CaMgAu$_4$ (F-43m, No. 216) / SevenNet-0 (machine-learned potential) (remark: without LO-TO splitting) / highest phonon wavenumber at q = 0 (without LO–TO splitting) 189 cm^-1
VMn$_3$Pd$_{12}$ (P4/mmm, No. 123) / SevenNet-0 (machine-learned potential) (remark: without LO-TO splitting) / highest phonon wavenumber at q = 0 (without LO–TO splitting) 176 cm^-1
Gd3Pt2AuIn3 (P-62m) / DFT-PBEsol (remark: without LO-TO splitting) / highest phonon wavenumber at q = 0 (without LO–TO splitting) 162 cm^-1
CrCo$_2$PdN (P4/mmm, No. 123) / PET-OMat-S (machine-learned potential) (remark: without LO-TO splitting) / highest phonon wavenumber at q = 0 (without LO–TO splitting) 539 cm^-1
Pd$_2$AgSn (P4/mmm, No. 123) / DFT (r2SCAN) (remark: doubtful: it relaxed to a cell whose proportions differ from the given one's by over 8%; without LO-TO splitting) / highest phonon wavenumber at q = 0 (without LO–TO splitting) 181 cm^-1
PuGe$_2$ (P6/mmm, No. 191) / MACE-MPA-0 (machine-learned potential) (remark: not the ground state; without LO-TO splitting) / highest phonon wavenumber at q = 0 (without LO–TO splitting) 210 cm^-1
In2Ga4SeS5 (Cm) / SevenNet-l3i5+D3(BJ) (machine-learned potential) (remark: without LO-TO splitting) / highest phonon wavenumber at q = 0 (without LO–TO splitting) 326 cm^-1
Pb2OPo (P4/nmm) / DFT-PBEsol (remark: without LO-TO splitting) / highest phonon wavenumber at q = 0 (without LO–TO splitting) 363 cm^-1
TiIrCuIn (F-43m, No. 216) / PET-OMat-S (machine-learned potential) (remark: without LO-TO splitting) / highest phonon wavenumber at q = 0 (without LO–TO splitting) 198 cm^-1
Pd$_2$Cu$_{13}$ (P-1, No. 2) / PET-OMat-S (machine-learned potential) (remark: without LO-TO splitting) / highest phonon wavenumber at q = 0 (without LO–TO splitting) 233 cm^-1
AsS$_3$F (Pc, No. 7) / PET-MAD-S 1.6+D3(BJ) (machine-learned potential) (remark: without LO-TO splitting) / highest phonon wavenumber at q = 0 (without LO–TO splitting) 634 cm^-1
Hf$_8$CoPd$_3$ (P4/mmm, No. 123) / MACE-MPA-0 (machine-learned potential) (remark: without LO-TO splitting) / highest phonon wavenumber at q = 0 (without LO–TO splitting) 168 cm^-1
CaZrPb$_2$O$_6$ (P4mm, No. 99) / MACE-MPA-0 (machine-learned potential) (remark: doubtful: it relaxed to a cell whose proportions differ from the given one's by over 8%; without LO-TO splitting) / highest phonon wavenumber at q = 0 (without LO–TO splitting) 718 cm^-1
RuIrNi$_4$Si$_6$ (Pmm2, No. 25) / SevenNet-l3i5 (machine-learned potential) (remark: without LO-TO splitting) / highest phonon wavenumber at q = 0 (without LO–TO splitting) 452 cm^-1
TaAg$_6$Sb (P4/mmm, No. 123) / MACE-MPA-0 (machine-learned potential) (remark: without LO-TO splitting) / highest phonon wavenumber at q = 0 (without LO–TO splitting) 136 cm^-1
TiWAs$_2$ (Pmc2$_1$, No. 26) / PET-OMat-S (machine-learned potential) (remark: without LO-TO splitting) / highest phonon wavenumber at q = 0 (without LO–TO splitting) 323 cm^-1
Zr$_2$Ru$_3$PtSi$_2$Ge (Amm2, No. 38) / PET-OMat-S (machine-learned potential) (remark: without LO-TO splitting) / highest phonon wavenumber at q = 0 (without LO–TO splitting) 391 cm^-1
KBe4As3 (P4/mmm) / PET-OMAD-S (machine-learned potential) (remark: without LO-TO splitting) / highest phonon wavenumber at q = 0 (without LO–TO splitting) 546 cm^-1
NbCoSi (F-43m) / DFT (LDA) (remark: without LO-TO splitting) / highest phonon wavenumber at q = 0 (without LO–TO splitting) 343 cm^-1
Ru$_3$MoN$_2$ (P3m1, No. 156) / hybrid DFT (HSE06) (remark: without LO-TO splitting) / highest phonon wavenumber at q = 0 (without LO–TO splitting) 520 cm^-1
La3Mg4Y (P4/mmm) / WC (remark: without LO-TO splitting) / highest phonon wavenumber at q = 0 (without LO–TO splitting) 220 cm^-1
PbAu$_2$SiSe$_4$ (I222, No. 23) / MACE-MPA-0 (machine-learned potential) (remark: without LO-TO splitting) / highest phonon wavenumber at q = 0 (without LO–TO splitting) 356 cm^-1
VAu3 (I4/mmm) / MACE-MPA-0 (machine-learned potential) (remark: not the ground state; without LO-TO splitting) / highest phonon wavenumber at q = 0 (without LO–TO splitting) 153 cm^-1
In$_3$Al$_3$P$_2$As$_4$ (P3m1, No. 156) / SevenNet-l3i5 (machine-learned potential) (remark: without LO-TO splitting) / highest phonon wavenumber at q = 0 (without LO–TO splitting) 385 cm^-1
PtCu3 (Pm-3m) / DFT (r2SCAN) (remark: without LO-TO splitting) / highest phonon wavenumber at q = 0 (without LO–TO splitting) 237 cm^-1
C$_{10}$H$_{12}$N$_2$O$_8$S$_2$ (P-1, No. 2), P = 2 GPa / PET-OMAD-S+D3(BJ) (machine-learned potential) (remark: without LO-TO splitting) / highest phonon wavenumber at q = 0 (without LO–TO splitting) 3180 cm^-1
ordered ZnPb$_2$I$_{5.5}$Br$_{0.5}$ (Pm, No. 6) / r²SCAN+rVV10 (remark: without LO-TO splitting) / highest phonon wavenumber at q = 0 (without LO–TO splitting) 291 cm^-1
NiPtPd$_4$Au$_2$ (I4/mmm, No. 139) / PET-OMat-S (machine-learned potential) (remark: without LO-TO splitting) / highest phonon wavenumber at q = 0 (without LO–TO splitting) 197 cm^-1
C32H30O8S2 (P-1), at 2 GPa / r²SCAN+D3(BJ) (remark: without LO-TO splitting) / highest phonon wavenumber at q = 0 (without LO–TO splitting) 3239 cm^-1
orthorhombic Co2Ru4NbW (#25) / SevenNet-0 (machine-learned potential) (remark: without LO-TO splitting) / highest phonon wavenumber at q = 0 (without LO–TO splitting) 198 cm^-1
Lu$_3$NbO$_7$ (Cmcm, No. 63) / DFT-PBEsol (remark: without LO-TO splitting) / highest phonon wavenumber at q = 0 (without LO–TO splitting) 910 cm^-1
COTe (R3m), +2% uniaxial strain along [11-20], other dimensions held / optB88-vdW (remark: doubtful: the differences between the cells may be largely numerical noise or rounding; without LO-TO splitting) / highest phonon wavenumber at q = 0 (without LO–TO splitting) 1864 cm^-1